{"compound": "CHCHC on the (211) surface of iridium precovered with 5.5 oxygen atoms per nm²", "system": "A = 1.09 nm²", "method": "r2SCAN+rVV10//rev-vdW-DF2", "remark": "the same calculation in rev-vdW-DF2 missed its lab check on clean surfaces", "ΔEf [CH4(g)/H2(g) reference] [eV]": 3.00, "E_ads − E_ads(clean surface), positive if weaker [eV]": 0.74}